First-principles data

At the PBEsol on HSE06 geometries level, Vac(O)–F(O) in ferroelectric orthorhombic hafnium(IV) oxide (charge 0, spin 1/2, on the O site with 3 Hf at a mean 2.10 Å and the O site with 4 Hf at a mean 2.18 Å, about C1 symmetry, nucleus: Hf with 6 O at 2.03 to 2.23 Å, 3.35 Å from the atom with the most spin) (remark: the electron may be partly the host's own) shows an atomic spin population (Voronoi partitioning) of 0.102 electrons. According to r²SCAN+rVV10, the etch step (*GeH)(*Si)2Si(OH) + HF(g) + H2O(g) → (*GeH)(*Si)SiF(OH) + *SiH + H2O(g) (HF breaking the Si-Si back bond, with H2O as the proton's relay) on Si0.5Ge0.5(100) with Si–OH and Ge–H on every dimer, alternating between the two sides of the row (reacting Si initially bonded to O (1.66 Å), Si (2.35 Å), Si (2.36 Å) and Ge (2.47 Å), breaking the 2.35 Å bond, cell area 1.22 nm²) (remark: this method missed its lab check on barriers; one random arrangement of the alloy; other bonds change too) has an activation energy from the adsorbed state of 1.49 eV, a ΔE_TS vs. isolated reactants of 0.15 eV, a backward barrier from the surface-bound products of 1.47 eV and an effective activation energy E_a,eff (largest rise from any state to any subsequent state, desorption included) of 1.49 eV. At the r²SCAN+rVV10 level, the reaction O-WF5* + HCOOH → O-WF4(O2CH)* + HF (co-reactant's ligand exchange; following O-H* + WF6 → O-WF5* + HF; the grafted W is bonded to one O of the surface) on OH-terminated α-cristobalite SiO2(101) with 4.9 OH nm⁻² as single silanols (1.63 nm² surface cell) shows a TS bond length of the new H-F bond of 1.01 Å, a TS bond length of the new W-O bond of 2.02 Å, a TS bond length of the scissile O-H bond of 1.42 Å and a TS bond length of the scissile W-F bond of 2.75 Å. According to DD-r²SCAN, vacancy-assisted diffusion of substitutional C on O sites in theta-aluminum(III) oxide (path: the lowest for long-range travel along one line, charge -2) (remark: a rival form or path lies close; not checked against measurements) has a minimum eigenvalue of ΔP_ij = P_ij(saddle) − ⟨P_ij(ground state)⟩, averaged over orientations, P being the elastic dipole tensor (positive for expansion) of -16.2 eV, an intermediate principal component of the activation elastic dipole, saddle point minus orientation-averaged ground state (positive if it expands the crystal) of -4.1 eV and a largest principal value of the saddle-point elastic dipole tensor relative to the orientationally averaged ground-state dipole tensor (positive for lattice expansion) of 14.1 eV. At the r²SCAN+rVV10 level, the etch step (*Si)2(*SiCl)SiCl + Cl(g) → (*Si)(*SiCl)SiCl2 + *Si• (Cl• breaking the Si-Si back bond; biaxially strained by +2%) on Si(100)-(2×1), with one Cl on each dimer atom (1.23 nm² cell) (remark: the saddle may be that of another motion; without the halogen atom's spin-orbit coupling) shows a zero-point vibrational energy correction to the TS energy, with separated reactants as the zero of energy of 0.01 eV. According to r²SCAN+rVV10//rev-vdW-DF2, the surface reaction CH3OH_ads → CH3O_ads + H_ads on Ru(0001) with 5.9 × 10¹⁴ cm⁻² of preadsorbed Cl (1.02 nm² surface supercell) (remark: the same calculation in rev-vdW-DF2 missed its lab check on clean surfaces' barriers) has a reaction barrier measured from the adsorbed reactant of 1.09 eV, a reverse activation barrier from the separately adsorbed products of 1.06 eV and a change in transition-state energy from the clean surface, with both energies relative to the gas of 0.13 eV. According to PBEsol on HSE06 geometries, N(O)–Cl(O) in monoclinic zirconium(IV) oxide (charge -1, spin 1/2, on the O site with 4 Zr at a mean 2.21 Å and the O site with 3 Zr at a mean 2.09 Å, about C1 symmetry, nucleus: Zr with 7 O at 2.04 to 2.31 Å, 3.27 Å from the atom with the most spin) (remark: hardly checked against measurements for such a metal; the orbital term is left out, and may be large; the isotropic part lacks core polarization) has a ⁹¹Zr anisotropic hyperfine coupling constant b (A∥ = a + 2b) of -0.94 MHz. At the r2SCAN level, grain-boundary diffusion of Ti in the Σ9 (114)[1-10] symmetric tilt boundary of bcc Mo (remark: this method missed its lab check) shows a Q along [1-10] (formation + migration) of 2.70 eV, a Q along [22-1] (formation + migration) of 3.06 eV, a change in diffusion activation energy from bulk to boundary (direction of lowest activation energy) of -1.86 eV and a Q_gb − Q_v + E_seg (minimum over directions, E_seg < 0 for segregation) of -2.12 eV.